First-principles data

optB86b-vdW predicts that orthorhombic ordered Ta0.5Nb0.5N (Pmm2, #25) (remark: doubtful: it includes the strain energy of another functional's geometry) has a formation enthalpy of -1.38 eV/atom. PBE predicts that quartz-type gallium phosphate (+1.5% biaxial strain in the (0001) plane, other dimensions held) (remark: doubtful: the differences between the cells may be largely numerical noise or rounding) has an electron effective mass of 0.52 m₀. rev-vdW-DF2 predicts that orthorhombic AlB2N3 (Fmm2, #42) has a lattice constant a of 2.679 Å, a unit-cell parameter b of 6.761 Å, a cell parameter along the c axis of 14.34 Å, a theoretical density of 2.317 g/cm^3, a nearest-neighbor distance averaged over all atoms of 1.497 Å and a shortest B–X distance (X in the first shell) of 1.430 Å. PBEsol gives orthorhombic MnFe2Pd3Ni6 (Pmm2, #25) (+1.6% biaxial strain in the (001) plane) a total magnetic moment per atom of 1.20 μ_B/atom.